| Compound | Space group | Theory | Density of states within about 0.2 eV of the Fermi energy [states/eV per atom] | Mean carrier speed at the Fermi energy [10⁵ m/s] | Structural energy difference ΔE relative to the fcc phase [meV atom⁻¹] |
|---|---|---|---|---|---|
| Pt | Im-3m | PBEsol | 0.958 | 6.823 | 115.0 |